First-principles data

compound; symmetry; system; theory; remark; result
Bi2In2Au3; C2/m; (110) face, 8.1 Å thick; DFT (PBEsol); -; "mean distance to the nearest neighbour 2.807 Å; distance between the film's outermost nuclei 6.528 Å; shortest distance between two atoms 2.791 Å"
SnGa2CdO6; C2/c; (001) face, 8.3 Å thick; HSE06 hybrid DFT; -; "mean distance to the nearest neighbour 1.865 Å; distance between the film's outermost nuclei 7.487 Å; shortest distance between two atoms 1.714 Å"
In6TeS3Se2; Cm; two-dimensional structure, 1 ML; r2SCAN+D3(BJ); -; "mean distance to the nearest neighbour 2.582 Å; height between the outermost atoms 5.666 Å; lattice constant a 3.997 Å; lattice constant b 20.65 Å"
Zr3Hf2Se4Te6; Cm; two-dimensional structure, 1 ML; r2SCAN+D3(BJ); -; "mean distance to the nearest neighbour 2.760 Å; height between the outermost atoms 3.890 Å; lattice constant a 3.902 Å; lattice constant b 33.83 Å"
Au2V4CN; P-3m1; (10-10) face, 10.1 Å thick; r2SCAN meta-GGA; -; "mean distance to the nearest neighbour 2.152 Å; distance between the film's outermost nuclei 9.230 Å; shortest distance between two atoms 1.886 Å"
Pu2Ni2In; P4/mbm; (100) surface, 10.6 Å film; DFT (PBEsol); not the ground state; "mean distance to the nearest neighbour 2.602 Å; distance between the film's outermost nuclei 9.354 Å; shortest distance between two atoms 2.421 Å"
AlHfC2; P4/mmm; (110) face, 11.3 Å thick; r2SCAN meta-GGA; -; "mean distance to the nearest neighbour 2.191 Å; distance between the film's outermost nuclei 9.073 Å; shortest distance between two atoms 2.077 Å"
BaCu2Al; R-3m; (10-10) surface, 6.2 Å film; DFT (PBEsol); -; "mean distance to the nearest neighbour 2.584 Å; distance between the film's outermost nuclei 4.766 Å; shortest distance between two atoms 2.339 Å"
RbNaHg2Br6; R-3; (11-20) surface, 10.7 Å film; DFT (PBEsol); -; "mean distance to the nearest neighbour 2.699 Å; distance between the film's outermost nuclei 10.24 Å; shortest distance between two atoms 2.501 Å"
Cu2Pd3V; -; (101)-cut slab, film thickness ca. 13 Å, Miller indices {301} in the underlying tetragonal lattice, Ag substitution at the outermost Cu positions; DFT (PBEsol); -; "mean distance to the nearest neighbour 2.576 Å; height between the outermost atoms 12.80 Å; distance from a replaced site to the nearest atom of the rest of the film 2.737 Å"
ordered Ta0.5Nb0.5Co; P2_1/m; (010) face, 3.9 Å thick; r2SCAN meta-GGA; -; "mean distance to the nearest neighbour 2.324 Å; distance between the film's outermost nuclei 1.853 Å; shortest distance between two atoms 2.321 Å"
LaAlGe2; -; (001) film, about 7 Å thick (on the ordered crystal's own axes), with Cu for the outermost Al; DFT (PBEsol); -; "mean distance to the nearest neighbour 2.612 Å; height between the outermost atoms 4.647 Å; distance from a replaced site to the nearest atom of the rest of the film 2.366 Å"
Ir2LaSrGe4; Amm2; (010) face, 4.4 Å thick; r2SCAN meta-GGA; -; "mean distance to the nearest neighbour 2.626 Å; distance between the film's outermost nuclei 3.366 Å; shortest distance between two atoms 2.466 Å"
CuCo; R-3m; (10-11) face, 6.4 Å thick; DFT (PBEsol); -; "mean distance to the nearest neighbour 2.411 Å; distance between the film's outermost nuclei 5.730 Å; shortest distance between two atoms 2.363 Å"
Pd2Te; -; (001) film, about 12 Å thick, with Pt for the outermost Pd; DFT (PBEsol); -; "mean distance to the nearest neighbour 2.666 Å; height between the outermost atoms 10.55 Å; distance from a replaced site to the nearest atom of the rest of the film 2.693 Å"
Al2Cu3Ti; P6_3/mmc; (10-10) face, 3.5 Å thick; r2SCAN meta-GGA; -; "mean distance to the nearest neighbour 2.445 Å; distance between the film's outermost nuclei 2.584 Å; shortest distance between two atoms 2.372 Å"